Simulation summary

Q: What does r2SCAN+D3(BJ)-ATM+SOC give for a neutral V interstitial in Hf3Zr3VBi2 (P31m) (27-atom cell, from the pure elements) (remark: doubtful: it includes the strain energy of another functional's geometry)?
A: The defect formation enthalpy ΔH_f is 2.7 eV.

Q: What does SOGGA give for neutral V_Sn (site 2 of 2) in a sheet of NbSn₃S₈ (36-atom cell, from the pure elements) (remark: doubtful: it includes the strain energy of another functional's geometry)?
A: The defect formation enthalpy ΔH_f is 4.7 eV.

Q: What does optPBE-vdW give for neutral V_Bi in Sr₂HgPBi (P2₁/m) (30-atom cell, from the pure elements) (remark: doubtful: it includes the strain energy of another functional's geometry)?
A: The defect formation enthalpy ΔH_f is 1.3 eV.

Q: What does PBEsol give for a neutral Bi interstitial in CaLa2CoBi (P4/mmm) (30-atom cell, from the pure elements)?
A: The defect formation enthalpy ΔH_f is 1.4 eV.

Task: estimate the MS1 result for neutral Ta_Sn in TaSn₂Pt₂Se₁₀ (P-3m1) (45-atom cell, from the pure elements) (remark: doubtful: it includes the strain energy of another functional's geometry).
Answer: defect formation enthalpy ΔH_f -1.1 eV

Task: estimate the r2SCAN+rVV10 result for neutral Nb_Ti in Ti₂TaNbCo₁₂ (P4/mmm) (32-atom cell, from the pure elements) (remark: doubtful: the cells may be in different spin or electronic states, so their differences needn't come from the stated change).
Answer: defect formation enthalpy ΔH_f 0.3 eV

Task: estimate the HSE06 result for neutral Ag_Pt (4-fold site) in Sr₂Pt₃AgSn₄ (P-4m2) (30-atom cell, from the pure elements) (remark: doubtful: it includes the strain energy of another functional's geometry).
Answer: defect formation enthalpy ΔH_f 1.0 eV

Task: estimate the r2SCAN result for neutral Hᵢ in SrPbTeO₆ (P312) (27-atom cell, from the pure elements) (remark: doubtful: a missing or small moment may come from starting with too little spin, or none).
Answer: defect formation enthalpy ΔH_f 0.0 eV

Q: What does HSE06 give for neutral V_Ga (site 2 of 3) in Ba₂PdZn₃Ga₄ (P-4m2) (30-atom cell, from the pure elements) (remark: doubtful: it includes the strain energy of another functional's geometry)?
A: The defect formation enthalpy ΔH_f is 0.9 eV.

Task: estimate the LDA result for neutral Hᵢ in UFe₄Al₈ (C2/m) (26-atom cell, from the pure elements) (remark: doubtful: it includes the strain energy of another functional's geometry).
Answer: defect formation enthalpy ΔH_f -0.4 eV

Q: What does r2SCAN give for a neutral N vacancy (site 3 of 4) in Mg3GeSi4N8 (C2) (32-atom cell, from the pure elements)?
A: The defect formation enthalpy ΔH_f is 4.3 eV.

Q: What does PET-OMat-S (machine-learned potential) give for neutral V_Hg (site 1 of 2) in Hg₂Zn₅S₆Te (R3m) (42-atom cell, from the pure elements)?
A: The defect formation enthalpy ΔH_f is 1.6 eV.

Task: estimate the TM result for neutral V_Al in D019 Ni₃Al (24-atom cell, Ni-rich) (remark: doubtful: it includes the strain energy of another functional's geometry).
Answer: defect formation enthalpy ΔH_f 2.4 eV

Q: What does r2SCAN give for neutral V_Sn (site 2 of 3) in SrNb₆Sn₆ (P6/mmm) (26-atom cell, from the pure elements)?
A: The defect formation enthalpy ΔH_f is 3.7 eV.

Q: What does PBEsol give for neutral Pᵢ in PdPS (P2₁3) (24-atom cell, from the pure elements)?
A: The defect formation enthalpy ΔH_f is 2.7 eV.

Q: What does MACE-MPA-0 (machine-learned potential) give for neutral V_O in Ba₂IrO₄ (P4/mmm) (28-atom cell, from the pure elements) (remark: not the ground state)?
A: The defect formation enthalpy ΔH_f is 3.2 eV.